Computed values

- near-interface As_Ga in the Al<sub>2</sub>O<sub>3</sub>/As-terminated In<sub>0.5</sub>Ga<sub>0.5</sub>As(001) system, 5.4 Å into the In0.5Ga0.5As from interface 2, the lower As-terminated (001) face of In0.5Ga0.5As against Al2O3, at a site bonded to 4 As: DFT-HSE06 (remark: one site in one model) total spin magnetic moment (q = -2) 0.00 μ_B, length of the shortest bond formed by the As atom, with As, in the -2 charge state 2.492 Å, IAO charge of the As atom, charge state -2 0.20 e
- In vacancy with added H near the amorphous HfO<sub>2</sub>/amorphous In<sub>2</sub>O<sub>3</sub> interface, 0.8 Å into the amorphous In2O3 from interface 1: DFT-HSE06 (remark: one site in one model) total spin magnetic moment (q = +3) 1 μ_B, H–O bond length, the shortest bond of the H atom, in charge state +3 0.966 Å, IAO charge of the H atom, charge state +3 0.39 e, maximum on-site spin moment from Hirshfeld partitioning, on O, charge state +3 0.50 μ_B
- an O vacancy with added NH near the interface of SiO2 on Si(001) (model 2), 0.8 Å into the Si from interface 1: DFT-HSE06 (remark: one site in one model) total spin magnetic moment (q = 0) 0.00 μ_B
- hydrogen interstitial near the heterointerface of an amorphous ZrO<sub>2</sub> film on amorphous Al<sub>2</sub>O<sub>3</sub>, 4.2 Å into the amorphous ZrO2 from interface 2, bonded to 1 O at charge +1, bonded to 2 Zr at charge -2: DFT-HSE06 (remark: one site in one model) total spin magnetic moment (q = +1) 0.00 μ_B, H–O bond length, the shortest bond of the H atom, in charge state +1 0.967 Å, IAO charge of the H atom, charge state +1 0.38 e
- Zn_Al defect near the interface between amorphous Al<sub>2</sub>O<sub>3</sub> and the amorphous InGaZnO<sub>4</sub> beneath it, 4.9 Å into the amorphous Al2O3 from interface 2, at a site bonded to 5 O: DFT-HSE06 (remark: one site in one model) total spin magnetic moment (q = 0) 1 μ_B, Zn–O bond length, the shortest bond of the Zn atom, in charge state 0 1.873 Å, IAO charge of the Zn atom, charge state 0 1.57 e, maximum on-site spin moment from Hirshfeld partitioning, on O, charge state 0 0.79 μ_B
- additional Ni atom dissolved in a-SiC:H (42% H), charge 0, mean over cells: DFT-r2SCAN (remark: the glass is a bond-switching model) net spin moment at the migration saddle point 0.0 μ_B, nearest-neighbour distance of Ni at the migration saddle point 1.70 Å, strain energy of the amorphous host at the migration saddle point 1.66 eV
- interstitial H near the interface of orthorhombic HfO2(100) on amorphous Al2O3, 3.5 Å into the amorphous Al2O3 from interface 1, bonded to 1 O at charge +1, bonded to 2 Al at charge -1: DFT-HSE06 (remark: one site in one model) total spin magnetic moment (q = 0) 1 μ_B, IAO charge of the H atom, charge state 0 0.04 e, maximum on-site spin moment from Hirshfeld partitioning, on H, charge state 0 0.40 μ_B
- oxygen interstitial near the heterointerface of an amorphous HfO<sub>2</sub> film on amorphous InGaZn<sub>4</sub>O<sub>7</sub>, 0.5 Å into the amorphous InGaZn4O7 from interface 1, bonded to 2 O at charge +2, bonded to 2 Hf + 1 Zn at charge -2: DFT-HSE06 (remark: one site in one model; the defect moves or rebonds away from this site) total spin magnetic moment (q = 0) 0.00 μ_B, O–Zn bond length, the shortest bond of the O atom, in charge state 0 1.971 Å, IAO charge of the O atom, charge state 0 -0.90 e
- single Ti atom adsorbed on free-standing monolayer 2H-MoS<sub>2</sub> under −2% biaxial strain: DFT-HSE06 (remark: the same atoms are lower as another defect; such sites, shapes and spins missed their lab check) spin magnetic moment per supercell, charge state +2 2 μ_B, distance from Ti to the nearest S atom, charge state q = +2 2.42 Å, height of the Ti atom above the outermost atomic plane (q = +2) 1.58 Å, q<sub>Bader</sub>(Ti), charge state +2 1.44 e, spin magnetic moment per supercell, charge state +1 3 μ_B, distance from Ti to the nearest S atom, charge state q = +1 2.40 Å
- near-interface O vacancy complexed with 2 H atoms at a-Al<sub>2</sub>O<sub>3</sub>/β-Ga<sub>2</sub>O<sub>3</sub>(-201), 3.1 Å into the amorphous Al2O3 from interface 1: DFT-HSE06 (remark: one site in one model; its depth differs with its charge) total spin magnetic moment (q = +3) 1 μ_B, maximum on-site spin moment from Hirshfeld partitioning, on H, charge state +3 0.32 μ_B
- oxygen interstitial near the interface between orthorhombic Hf<sub>0.5</sub>Zr<sub>0.5</sub>O<sub>2</sub>(100) and amorphous SiO<sub>2</sub>, 0.4 Å into the orthorhombic Hf0.5Zr0.5O2 from interface 1, bonded to 1 Hf + 2 O at charge +2, bonded to 1 Hf + 1 Si + 1 Zr at charge -2: DFT-HSE06 (remark: one site in one model) total spin magnetic moment (q = +2) 0.00 μ_B, length of the shortest bond formed by the O atom, with O, in the +2 charge state 1.391 Å, IAO charge of the O atom, charge state +2 0.03 e
- Si_db + H (site back-bonded to three Si) near the interface of a HfSiO<sub>4</sub> film on a Si(001) substrate, 0.6 Å into the Si from interface 2, the lower (001) face of Si against HfSiO4: DFT-HSE06 (remark: one site in one model) total spin magnetic moment (q = 0) 0.00 μ_B
- O vacancy near the interface of nitrided SiO2 on 4H-SiC(11-20), 0.6 Å into the amorphous SiO2 from interface 1, at a site bonded to 2 Si: DFT-HSE06 (remark: one site in one model) total spin magnetic moment (q = 0) 0.00 μ_B, shortest distance between Si atoms on opposite sides of the vacancy, charge state 0 2.55 Å
- S vacancy with added F near the interface of amorphous HfO<sub>2</sub> on monolayer MoS<sub>2</sub>, 1.5 Å into the monolayer MoS2 from interface 1: HSE06+D3(BJ) (remark: one site in one model) total spin magnetic moment (q = +1) 0.00 μ_B, F–Mo bond length, the shortest bond of the F atom, in charge state +1 2.191 Å, IAO charge of the F atom, charge state +1 -0.49 e
- interstitially incorporated O close to where the Al<sub>2</sub>O<sub>3</sub> film meets the 4H-SiC(0001) substrate, 0.4 Å into the amorphous Al2O3 from interface 2, the C face, (000-1), of 4H-SiC against Al2O3, bonded to 1 C + 2 Si at charge +2, bonded to 1 Al + 1 C at charge -2: DFT-HSE06 (remark: one site in one model) total spin magnetic moment (q = +1) 1 μ_B, O–C bond length, the shortest bond of the O atom, in charge state +1 1.316 Å, IAO charge of the O atom, charge state +1 -0.54 e, maximum on-site spin moment from Hirshfeld partitioning, on C, charge state +1 0.22 μ_B
- near-interface H_i at the GaN(0001)/Al<sub>2</sub>SiO<sub>5</sub> interface, 2.8 Å into the amorphous Al2SiO5 from interface 2, the N face, (000-1), of GaN against Al2SiO5, bonded to 1 O at charge +1, bonded to 1 Al at charge -1: DFT-HSE06 (remark: one site in one model) total spin magnetic moment (q = -1) 0.00 μ_B, H–Al bond length, the shortest bond of the H atom, in charge state -1 1.556 Å, IAO charge of the H atom, charge state -1 -0.27 e
- indium interstitial near the heterointerface of an amorphous Al<sub>2</sub>O<sub>3</sub> film on amorphous InGa<sub>3</sub>Zn<sub>2</sub>O<sub>8</sub>, 4.9 Å into the amorphous Al2O3 from interface 2, bonded to 5 O at charge +3, bonded to 2 O at charge +1: DFT-HSE06 (remark: one site in one model; the defect moves or rebonds away from this site) total spin magnetic moment (q = +1) 0.00 μ_B, In–O bond length, the shortest bond of the In atom, in charge state +1 2.203 Å, IAO charge of the In atom, charge state +1 0.66 e
- In vacancy near the HfO<sub>2</sub>/InAs(001) interface with In termination, 0.2 Å into the InAs from interface 2, the lower cation-terminated (001) face of InAs against HfO2, at a site bonded to 2 As + 3 O: DFT-HSE06 (remark: one site in one model; the defect moves or rebonds away from this site) total spin magnetic moment (q = -2) 1 μ_B, shortest distance between O atoms on opposite sides of the vacancy, charge state -2 2.54 Å, maximum on-site spin moment from Hirshfeld partitioning, on As, charge state -2 0.20 μ_B
- a Ga dangling bond (backed by three N) with Ge in place of the Ga near the interface of SiO2 on the polar faces of Al0.25Ga0.75N, 0.6 Å into the Al0.25Ga0.75N from interface 1, the metal face, (0001), of Al0.25Ga0.75N against SiO2: DFT-HSE06 (remark: one site in one model; the defect moves or rebonds away from this site) total spin magnetic moment (q = -2) 0.00 μ_B, Ge–N bond length, the shortest bond of the Ge atom, in charge state -2 1.936 Å, IAO charge of the Ge atom, charge state -2 0.64 e
- Si vacancy near the interface of nitrided SiO2 on Si0.75Ge0.25(110) strained to Si, 2.7 Å into the Si0.75Ge0.25 from interface 1, at a site bonded to 2 Ge + 2 Si: DFT-HSE06 (remark: one site in one model; its rebonding leaves an atom further out short of a bond) total spin magnetic moment (q = +1) 1 μ_B, shortest Si-Ge distance across the vacancy in charge state +1 2.40 Å, maximum on-site spin moment from Hirshfeld partitioning, on Si, charge state +1 0.46 μ_B
- interstitial O near the interface of amorphous La2O3 on amorphous SiO2, 5.3 Å into the amorphous La2O3 from interface 1, bonded to 3 La + 1 O at charge +2, bonded to 4 La at charge -2: DFT-HSE06 (remark: one site in one model) total spin magnetic moment (q = 0) 0.00 μ_B, length of the shortest bond formed by the O atom, with O, in the 0 charge state 1.446 Å, IAO charge of the O atom, charge state 0 -0.40 e
- gallium vacancy near the heterointerface of pseudomorphic Al<sub>0.25</sub>Ga<sub>0.75</sub>N grown on GaN(0001), 3.6 Å into the GaN from interface 1, the Ga face, (0001), of GaN against Al0.25Ga0.75N, at a site bonded to 4 N: DFT-HSE06 (remark: one site in one model; the defect moves or rebonds away from this site) total spin magnetic moment (q = +2) 1 μ_B, shortest distance between N atoms on opposite sides of the vacancy, charge state +2 1.42 Å, maximum on-site spin moment from Hirshfeld partitioning, on N, charge state +2 0.42 μ_B
- Ge_2O≡Ge• dangling bond with added OH, near the Al<sub>2</sub>O<sub>3</sub>/Ge(001) interface, 0.2 Å into the Ge from interface 2, the lower (001) face of Ge against Al2O3: DFT-HSE06 (remark: one site in one model; the passivant also bonds to other atoms) total spin magnetic moment (q = 0) 0.00 μ_B
- an O vacancy near the interface of amorphous SiO2 on monolayer MoS2, 4.1 Å into the amorphous SiO2 from interface 1, at a site bonded to 2 Si: HSE06+D3(BJ) (remark: one site in one model) total spin magnetic moment (q = 0) 0.00 μ_B, shortest distance between Si atoms on opposite sides of the vacancy, charge state 0 2.39 Å
- near-interfacial Si_i defect in a SiO<sub>2</sub>/Si<sub>3</sub>N<sub>4</sub> stack, 1.8 Å into the amorphous SiO2 from interface 1, bonded to 1 N + 2 O + 1 Si at charge +2, bonded to 2 O + 2 Si at charge 0: DFT-HSE06 (remark: one site in one model) total spin magnetic moment (q = +1) 1 μ_B, Si–O bond length, the shortest bond of the Si atom, in charge state +1 1.606 Å, IAO charge of the Si atom, charge state +1 0.80 e, maximum on-site spin moment from Hirshfeld partitioning, on Si, charge state +1 0.55 μ_B
- Mn_i (intralayer) in free-standing monolayer 2H-MoSe<sub>2</sub>: DFT-HSE06 (remark: the same atoms are lower as another defect; may be a broken-symmetry spin state; such sites, shapes and spins missed their lab check) spin magnetic moment per supercell, charge state +1 2 μ_B, spin magnetic moment per supercell, charge state -1 2 μ_B
- interstitial H near the interface of ZrO<sub>2</sub>/SiO<sub>2</sub> on Si(001), 1.0 Å into the amorphous ZrO2 from interface 3, the second interface of SiO2 with ZrO2, bonded to 1 O at charge +1, bonded to 2 Zr at charge -1: DFT-HSE06 (remark: one site in one model; its depth differs with its charge) total spin magnetic moment (q = -1) 0.00 μ_B, H–Zr bond length, the shortest bond of the H atom, in charge state -1 1.992 Å, IAO charge of the H atom, charge state -1 -0.36 e
- N on O's site with added H near the interface of amorphous Al2O3 on amorphous InGaZn4O7, 0.3 Å into the amorphous Al2O3 from interface 1: DFT-HSE06 (remark: one site in one model) total spin magnetic moment (q = +2) 0.00 μ_B
- O vacancy with added H and F near the interface of HfO2/SiO2 on Si0.75Ge0.25(001) strained to Si, 0.1 Å into the amorphous SiO2 from interface 1, the upper (001) face of Si0.75Ge0.25 against SiO2: DFT-HSE06 (remark: one site in one model) total spin magnetic moment (q = 0) 0.00 μ_B
- W on Hf's site near the interface of amorphous HfO2 on monolayer WSe2, 3.4 Å into the amorphous HfO2 from interface 1, at a site bonded to 6 O: HSE06+D3(BJ) (remark: one site in one model) total spin magnetic moment (q = -1) 1 μ_B, W–O bond length, the shortest bond of the W atom, in charge state -1 1.996 Å, IAO charge of the W atom, charge state -1 1.33 e, maximum on-site spin moment from Hirshfeld partitioning, on W, charge state -1 0.94 μ_B
- C-for-O substitution with extra H near the interface of a-SiO<sub>2</sub> capping a-InGaZnO<sub>4</sub> (model 2), 6.6 Å into the amorphous InGaZnO4 from interface 1: DFT-HSE06 (remark: one site in one model; the passivant doesn't stay bonded at the defect; its depth differs with its charge) total spin magnetic moment (q = +5) 0.00 μ_B
- germanium dangling bond back-bonded to three oxygen atoms near the interface of GeO<sub>2</sub> with Ge(110), 2.0 Å into the amorphous GeO2 from interface 2: DFT-HSE06 (remark: one site in one model) total spin magnetic moment (q = 0) 1 μ_B, Ge–O bond length, the shortest bond of the Ge atom, in charge state 0 1.751 Å, IAO charge of the Ge atom, charge state 0 1.22 e, maximum on-site spin moment from Hirshfeld partitioning, on Ge, charge state 0 0.53 μ_B